## NbW3Se3STe4 [Pm]
PBE+D3(BJ) results
enthalpy of formation: -0.4 eV per atom

## TiPtSi [F4̄3m, no. 216], neutral Li interstitial (Liᵢ), 24-atom supercell, elemental reference states
DFT-PBE results
ΔEf: 0.3 eV

## iridarsenite (IrAs2) [P21/c], (001) surface, 11.4 Å film
SevenNet-0 (machine-learned potential) results
surface formation energy: 0.9 J/m2

## NiFe(112̄0) surface [P6̄m2, no. 187], d_slab = 6.2 Å
DFT-PBEsol results
WF: 4.4 eV

## chalcopyrite CuInS2 [I-42d], (110) surface, 5.9 Å film
DFT-HSE06 results
electron affinity: 4.0 eV
experimental value: CuInS2 (chalcopyrite, I-42d): electron affinity 4.04 eV

## Ti₂HfCN₂(010) surface [Imm2, no. 44], d_slab = 8.7 Å
PET-OMat-S (machine-learned potential) results
surface formation energy: 1.2 J/m2

## VSi2 [P3112], As substituting for Si, 1 in 18
DFT (LDA) results
remark: doubtful: it includes the strain energy of another functional's geometry
substitution energy E_sub: 0.5 eV

## Sc₂InGa₂N₅ [Imm2, no. 44]
DFT-PBEsol results
remark: doubtful
direction-averaged hole mass mh (harmonic mean): 0.515 mₑ

## B6P5N [P31m]
PBEsol+D3 results
remark: doubtful: it includes the strain energy of another functional's geometry
enthalpy of formation: -0.5 eV per atom

## δ-Pd₂Al₃(0001) surface, d_slab = 10.4 Å
DFT-PBE results
mean nearest-neighbour distance: 2.552 Å
z_max − z_min of the slab's atomic positions: 8.622 Å
shortest interatomic contact: 2.524 Å

## In₂AlP₃ [Imm2, no. 44]
PET-OMAD-S (machine-learned potential) results
enthalpy of formation: -0.3 eV per atom

## FeB-type YNi(010) surface, d_slab = 8.1 Å
PET-OMAD-S (machine-learned potential) results
surface formation energy: 1.3 J/m2

## MgSnCS(112̄0) surface [R3m, no. 160], d_slab = 5.7 Å
DFT-HSE06 results
calculated electronic band gap: 0.7 eV

## RuCuAl₄ [I422, no. 97], substitutional Ni on the Cu site (Ni_Cu), sublattice concentration 1/4
SevenNet-l3i5 (machine-learned potential) results
substitution energy E_sub: -0.7 eV

## NaScHgCd [P4mm, no. 99]
DFT-PBEsol results
length of lattice vector a: 3.476 Å
lattice constant c: 7.460 Å

## IrCo₂NiSi₄ [Pm, no. 6]
DFT (LDA) results
DOS within ~0.4 eV of EF: 0.384 states/eV per atom

## α-SnO [P4/nmm, no. 129], neutral O vacancy (V_O), cell size N_atoms = 32
r²SCAN+rVV10 results
mean radial displacement of the defect's first coordination shell (positive outward): -0.045 Å
largest displacement of a host atom: 0.046 Å

## AlB₃N₄, nanosheet
LAK results
electron affinity: 1.4 eV

## 3R-ZnIn₂S₄, substitutional Sb on the S site (Sb_S) (next to 3 In), doped with 25% antimony
r²SCAN+D3(BJ) results
calculated electronic gap between occupied and empty levels: 0.000 eV

## 4H-SnS₂, nanosheet, 3 monolayers
PBE+D3(BJ) results
mean nearest-neighbour distance: 2.586 Å
out-of-plane distance between the outermost atoms: 14.66 Å
mean layer spacing: 5.846 Å

## TaVTi₂O₈ [Immm, no. 71]
DFT-PBE results
crystal density: 5.762 g cm⁻³
mean nearest-neighbour distance: 1.982 Å
length of lattice vector a: 5.988 Å
unit-cell parameter b: 6.590 Å
lattice constant c: 6.654 Å
average nearest-neighbor distance around Ta (CN = 6): 2.000 Å

## ordered Mg₀.₅Cd₀.₅Se(112̄0) surface [R3̄m, no. 166], d_slab = 7.9 Å
HSE06@PBE results
ionization potential (IP): 5.6 eV

## Ni [Fm3̄m, no. 225]
DFT-r2SCAN results
magnetic moment: 0.7 μB/atom
experimental value: saturation moment per atom 0.604 μB (fcc)

## Zr₂HfTiO₈ [P1, no. 1]
CHGNet 0.3.0 (machine-learned potential) results
enthalpy of mixing ΔH_mix from the Pc end members ZrTiO₄ and ZrHfO₄: 7.620 meV atom⁻¹